Computed values

crystal, system, theory, remark, "Et − Ev (+1/0), a-Al₂O₃ [eV]"
V_O defect in the interface region of a-Al₂O₃ on a-SiO₂, "3.0 Å into the amorphous SiO2 from interface 2, at a site bonded to 2 Si", r2SCAN meta-GGA, one site in one model; a metastable level in HSE06; the same calculation in HSE06 missed its lab check, 1.23